Calculated properties

## silver chromium telluride (AgCrTe2) (space group R3m), Va_Te^0 (4-fold site), 28-site supercell, all Δμ = 0 relative to the elemental phases
DFT (PBE) results
defect formation energy: 2.3 eV

## Gd2O2Se (101) surface (space group I4/mmm), 10.9 Å thick film
DFT (PBEsol) results
E_vac − E_VBM: 3.2 eV

## indium gallium nitride (InGa2N3) (space group Cmc21), (100)-oriented surface, 5.0 Å thick film
HSE06@PBE results
electron affinity: 4.5 eV

## Ge2BiSbSe5 (space group Cm)
HSE06 hybrid DFT results
theoretical Eg: 0.4 eV

## tetrataenite (NiFe), (110)-oriented surface, 5.3 Å thick film
DFT (PBE) results
total magnetic moment per atom: 1.8 μB per atom

## WSSe (space group P3m1), freestanding sheet, 1L
PBE+D3(BJ) results
cleavage energy Ecl: 0.6 J/m2

## AlB3Sb2As2 (space group Cmm2)
PBEsol+D3 results
remark: doubtful: it includes the strain energy of another functional's geometry
enthalpy of mixing ΔH_mix from the P-43m end members AlB3Sb4 and AlB3As4: 43.22 meV per atom

## In2GaP3 (space group Imm2), (010) surface, 6.1 Å film
HSE06@PBE results
E_vac − E_VBM: 5.4 eV

## ordered In0.5Ga0.5Se0.5Te0.5 (space group Cm)
GLLB-SC results
harmonic average of the effective mass of holes over crystal directions: 0.224 m0

## lanthanum mercury lead silicide (La2HgPbSi2) (space group Imm2), (010)-oriented surface, 9.1 Å thick film
DFT (PBEsol) results
WF: 3.2 eV

## sodium manganese oxide (NaMnO2) (space group P2/c), O_i^0, periodic cell with 32 atoms
r2SCAN meta-GGA results
total spin moment ms of the cell: 0.000 μB
largest local magnetic moment (spin contribution): 3.212 μB

## molybdenum selenide (Mo3Se4) (space group R-3m), freestanding sheet, 1L
PET-OMat-S (machine-learned potential) results
remark: doubtful: it includes the strain energy of another functional's geometry
formation energy: -0.2 eV/atom

## PdPtSbI (11-20) surface (space group P3m1), 4.2 Å thick film
r2SCAN+SOC results
remark: doubtful: it includes the strain energy of another functional's geometry
surface energy: 0.3 J/m2

## ordered Sn0.5Ge0.5S2 (space group P2/m), freestanding sheet, 1L
PBE+D3(BJ) results
cleavage energy Ecl: 0.3 J/m2

## ordered CdSe0.5Te0.5 (space group R3m), Sb_Se, 1-in-7 replacement
DFT (PBEsol) results
remark: doubtful: the moment doesn't fit the electron count, so bands are partly filled on this k-mesh
total spin moment ms of the cell: 0.777 μB
largest local magnetic moment (spin contribution): 0.117 μB

## barium lanthanum niobium oxide (Ba2LaNbO6) (space group C2/m), Cl_O (5-fold site), 16.7% Cl doping
r2SCAN meta-GGA results
theoretical largest energy gap near the Fermi level: 3.111 eV
theoretical E_LUMO − E_HOMO: 0.000 eV